DFT results

## gas-phase reaction Ti(iBu)Cl3 → TiHCl3 + Me2C=CH2
ωB97M-V//PBE0-D3(BJ) results
remark: not checked against measurements
enthalpy of reaction at 298 K: 125.3 kJ/mol
Gibbs energy change on reaction at 298 K and 1 bar: 75 kJ/mol
Gibbs energy change on reaction at 500 K and 1 bar: 39 kJ/mol
Gibbs energy change on reaction at 700 K and 1 bar: 2 kJ/mol